DFT results

With PBEsol, we obtain for CdZnGa4O8 [F-43m] (remark: without LO-TO splitting) a highest optical phonon frequency at Γ of 737 cm⁻¹.